We ran hybrid DFT (HSE06) on V_O near the a-La2O3/a-SiO2 interface (interface 1, depth 3.3 Å into a-SiO2, 2 silicon neighbors) (remark: one site in one model; this method missed its lab check) and found that its isotropic Si-29 hyperfine coupling of the atom with the most spin (charge state -1) is -572.0 MHz.